Simulation summary

compound, case, functional, remark, result
amorphous SiO2 with 4.1 Si-CH3 per nm², "etch step (*O)3Si(CH3) + HF(g) + NH3(g) → (*O)2SiF(CH3) + *OH + NH3(g) (HF breaking the Si-O back bond, with NH3 as the proton's relay), at the Si that starts bonded to O at 1.62, O at 1.64, O at 1.67 and C at 1.85 Å, whose 1.62 Å bond breaks, 1.45 nm² cell", r2SCAN+rVV10, may include the release of crowding strain; one patch of a glass that a learned potential made; one site of one small amorphous model, newly formed Si–F bond distance in the product state 1.59 Å; newly formed O–H bond distance in the product state 0.96 Å
"Si(111) with a full layer of H, one on each top Si atom", "etch step (*Si)3SiF + HF(g) + NH3(g) → (*Si)2SiF2 + *SiH + NH3(g) (HF breaking the Si-Si back bond, with NH3 as the proton's relay), 1.15 nm² cell", r2SCAN+rVV10, -, d(Si–F) of the new bond in the product 1.61 Å; d(Si–H) of the new bond in the product 1.50 Å